Q: What does DFT-PBEsol give for a (100) slab of monoclinic Zn₆SeTe₅ (C2, no. 5) (slab thickness = 6.4 Å)?
A: The mean distance to the nearest neighbour is 2.524 Å, the distance between the film's outermost nuclei is 4.596 Å and the shortest distance between two atoms is 2.416 Å.

Task: estimate the PBE+D3(BJ) result for a sheet of Sb2S3 (C2/m) (2 layers).
Answer: mean distance to the nearest neighbour 2.508 Å, height between the outermost atoms 15.63 Å and mean spacing of the layers 9.012 Å

Q: What does DFT (r2SCAN) give for a (110) slab of tetragonal Zr₃Si (P4₂/n, no. 86) (slab thickness = 7.7 Å)?
A: The mean distance to the nearest neighbour is 2.765 Å, the distance between the film's outermost nuclei is 5.768 Å and the shortest distance between two atoms is 2.733 Å.

Task: estimate the DFT-PBEsol result for a (100) slab of orthorhombic AuCoTi₂Ge₂ (Pmn2₁, no. 31) (slab thickness = 3.8 Å).
Answer: mean distance to the nearest neighbour 2.346 Å, distance between the film's outermost nuclei 2.398 Å and shortest distance between two atoms 2.035 Å